Calculated properties

Within r²SCAN, He trapped at a vacancy in molybdenum (Mo) [Im-3m, cubic] (He in 14-fold Mo coordination) (remark: not checked against measurements) is found to have an interstitial He–vacancy binding energy without zero-point correction (positive = attractive) of 3.67 eV and an E_b of interstitial He to the vacancy (with ZPE, E_b > 0 for attraction) of 3.69 eV.

Within PBEsol on rescaled r²SCAN geometries, He trapped at a vacancy of Ti in titanium(III) nitride (TiN) [Fm-3m, cubic] (He in 6-fold N coordination) (remark: not checked against measurements) is found to have an interstitial He–vacancy binding energy without zero-point correction (positive = attractive) of 3.94 eV and a trapping energy of interstitial helium at the vacancy (positive if trapping is favourable, including r2SCAN zero-point energy) of 3.98 eV.

He trapped at a vacancy of Sc in scandium trialuminide (Al3Sc) [Pm-3m, cubic] (He in 12-fold Al coordination) was studied in PBEsol on rescaled r²SCAN geometries (remark: not checked against measurements), where its interstitial He–vacancy binding energy without zero-point correction (positive = attractive) equals 2.12 eV and its trapping energy of interstitial helium at the vacancy (positive if trapping is favourable, including r2SCAN zero-point energy) equals 2.15 eV.

He trapped at a vacancy in copper (Cu) [Fm-3m, cubic] (He in 12-fold Cu coordination) was studied in r²SCAN (remark: not checked against measurements), where its interstitial He–vacancy binding energy without zero-point correction (positive = attractive) equals 2.59 eV and its E_b of interstitial He to the vacancy (with ZPE, E_b > 0 for attraction) equals 2.60 eV.

He trapped at a vacancy of Ru in ruthenium monoaluminide (RuAl) [Pm-3m, cubic] (helium with 8 Al and 6 Ru in its coordination shell) was studied in r²SCAN (remark: not checked against measurements), where its interstitial He–vacancy binding energy without zero-point correction (positive = attractive) equals 3.10 eV and its E_b of interstitial He to the vacancy (with ZPE, E_b > 0 for attraction) equals 3.12 eV.

Within RPBE on rescaled r²SCAN geometries, He trapped at a vacancy of N in TaN [P-6m2] (He next to 2 N and 4 Ta) (remark: not checked against measurements) is found to have an interstitial He–vacancy binding energy without zero-point correction (positive = attractive) of 1.42 eV and a trapping energy of interstitial helium at the vacancy (positive if trapping is favourable, including r2SCAN zero-point energy) of 1.50 eV.